Computed values

With LDA, we obtain for Ca3P2 (calcium phosphide) (P-3m1) a calculated band gap of 0.86 eV.